- AlB₄NP₄ in R3m: PBEsol+D3(BJ) (remark: doubtful: it includes the strain energy of another functional's geometry) formation energy per atom -0.60 eV atom⁻¹
- CoRh in P6̄m2: DFT (LDA) formation energy per atom 0.09 eV atom⁻¹
- C₂Mo in P6₂22: DFT-PBE formation energy per atom 1.18 eV atom⁻¹
- MgPb2S2Se in Immm: DFT (LDA) formation energy per atom -0.81 eV atom⁻¹
- Ba₂FeNbO₆ in P4/mmm: DFT-PBE (remark: not the ground state) formation energy per atom -2.61 eV atom⁻¹
- NbO₄Sb in Cmmm: DFT (LDA) formation energy per atom -2.23 eV atom⁻¹
- Co₂Fe₃Ni in P3̄m1: PET-OMat-S (machine-learned potential) formation energy per atom -0.01 eV atom⁻¹
- AuMn2FeO4 in Pmmm: DFT-PBE (remark: doubtful: it includes the strain energy of another functional's geometry) formation energy per atom -0.65 eV atom⁻¹
- HfO₆SrTi₂ in R32: vdW-DF-cx (remark: doubtful: it includes the strain energy of another functional's geometry) formation energy per atom -3.23 eV atom⁻¹
- Na2Li2TeSe3 in P3m1: DFT-PBE formation energy per atom -0.80 eV atom⁻¹
- Ti2SbP2 in P63/mmc: SevenNet-l3i5 (machine-learned potential) (remark: doubtful: it includes the strain energy of another functional's geometry) formation energy per atom -0.48 eV atom⁻¹
- Bi₂PbSn in P3m1: DFT-PBE formation energy per atom 0.08 eV atom⁻¹
- Sc2InAlO6 in R3, R3 order with 23% unlike pairs: DFT (LDA) formation energy per atom -3.27 eV atom⁻¹
- B₂Nb₂Ru₅V in P4/mbm: DFT-PBE formation energy per atom -0.47 eV atom⁻¹
- CdLa₂Te₄ in I4̄2d: revPBE+D3(BJ) (remark: doubtful: it includes the strain energy of another functional's geometry) formation energy per atom -1.18 eV atom⁻¹
- As₂In₄PSb in P3m1: DFT-PBEsol formation energy per atom -0.13 eV atom⁻¹